DFT results

formula, symmetry, system, functional, result
tetragonal HfSnSi2O8, "I-4m2, No. 119", +4.5% [100]/[001] shear strain, PBE, average nearest-neighbour interatomic distance 1.715 angstrom; d_min(Sn–first shell) 2.105 angstrom; longest center-to-vertex distance in the Sn coordination polyhedron 2.402 angstrom
orthorhombic gallium vanadate (GaVO4), "Cmmm, No. 65", -, PET-MAD-S 1.6 (machine-learned potential), minimum optical phonon frequency ω_min at the Γ point (imaginary modes negative) -380.3 cm-1